monoclinic ZrO2 [P21/c], Sr on Zr's site, charge -1, spin 1/2, about C1 symmetry by HSE06 (remark: this charge is never the stable one) => spin population summed over all O atoms 1.01 electrons, spin population summed over all Sr atoms 0.02 electrons, spin population summed over all Zr atoms -0.03 electrons
Si-terminated PtSi(011) surface with one Si atom at 5.1 Å depth replaced by Rh, axes b < a < c by RPBE on rescaled rev-vdW-DF2 geometries (remark: the same calculation in rev-vdW-DF2 missed its lab check on pure metals) => substitution energy of Rh for Si relative to bulk Rh and bulk Si 1.51 eV
clean (111) surface of iridium, band of the bend of IrH bonded to 9 Ir and Si (one mode per cell) at the reacting site after the step SiH2Cl* → SiH2* + Cl* (earlier: SiH2Cl2 dissociates at its bond to Cl), 1.0 nm² cell by r2SCAN+rVV10 (remark: such values missed their lab check in r2SCAN+rVV10; one H had left the Si atom beforehand, which the equation doesn't show; the product may have lower forms) => harmonic vibrational frequency 379 cm-1, harmonic frequency ω of the deuterated analog (D for H) 268 cm-1
AlN, complex of a Ca-on-Al substitution and a Ga-on-Al substitution, charge 0, spin 1/2, about C1 symmetry, nucleus: Al with 4 N at 1.86 to 1.90 Å, 1.9 Å from the atom with the most spin by PBEsol on HSE06 geometries (remark: the isotropic part lacks core polarization) => ²⁷Al isotropic hyperfine coupling constant -19.1 MHz, ²⁷Al dipolar hyperfine coupling b (A∥ = a_iso + 2b) 0.48 MHz
α-cristobalite SiO2(101) with a single-silanol density of 4.9 nm⁻², band of the bend of CH bonded to two C and Hf (mixed with the C-C stretch of CH bonded to two C and Hf; the 3rd highest in wavenumber of 5 such; 2 modes per cell) at the reacting site before the step O-Hf(C5H5)(OH)2* + H2O → O-Hf(OH)3* + CpH (earlier: HfCp(NMe2)3 binds at O-H and loses NMe2 as HNMe2, then H2O replaces the grafted group's NMe2 with OH, releasing HNMe2 (twice)), 1.6 nm² cell by PBEsol (remark: not checked against measurements) => surface-normal component of the infrared intensity per cell 5.5 km/mol
aqueous-phase scission of the silicon–oxygen bond in Si(OSiH3)F2-OSiH3 (a molecular model for SiO2) by H3PO4, 4 further explicit waters, etchant at 1 mol/L, associative path by ωB97M-V/SMD//B3LYP-D4 (remark: this method missed its lab check) => Δ‡G at 25 °C (greatest increase from the reactants or any preceding local minimum) 55.5 kJ mol⁻¹, lg(k/s⁻¹) per bond from Eyring theory at 25 °C and c(etchant) = 1 mol/L 3.1, log_10 of the second-order transition-state theory rate constant per bond in M⁻¹ s⁻¹ (25 °C, dilute limit) 3.1
amorphous oxide with a metal composition of In:Ga:Zn = 3:1:1, O atom (bonded to 2 In and 2 Zn; 2.98 Å from the defect) at an O vacancy (charge +2; the missing O was bonded to 2 In and 2 Zn; nearest metals Zn at 2.2 Å, In at 2.5 Å, Zn at 2.6 Å, In at 2.7 Å and Zn at 3.6 Å) by LAK on r2SCAN geometries (remark: such values missed their lab check; a learned potential made the glass) => electric quadrupole coupling constant C_Q of the O-17 nucleus 3.03 MHz
bilayer of GaSe-type Ga2SSe (S-Ga-Ga-Se from the bottom) on HfS2 in AbC BaaB stacking, sites lettered from the bottom, anions in capitals, strained to a common lattice by LDA (remark: not checked against measurements) => energy relative to AbC AccA stacking 16.37 meV per unit cell, interlayer separation measured between the facing planes of atoms 2.985 angstrom, ΔV (top vacuum − bottom vacuum) 168.7 mV, ω_shear (rigid layers) 11.9 cm-1, out-of-plane rigid-layer mode frequency 28.2 cm-1